DFT results

Within RPBE, W diffusion along the Σ13 (31-40)[0001] symmetric tilt grain boundary in hcp Ru (remark: the same calculation in r2SCAN missed its lab check; may depend on the cell's width) is found to have a migration barrier of the W interstitial or interstitialcy (along [5-720]) of 2.09 eV.
W diffusion along the Σ11 (113)[1-10] symmetric tilt grain boundary in bcc Mo was studied in DFT-PBEsol (remark: the same calculation in r2SCAN missed its lab check), where its migration barrier of the W interstitial or interstitialcy (along [1-10]) equals 1.18 eV and its migration barrier of the W interstitial or interstitialcy (along [33-2]) equals 1.39 eV.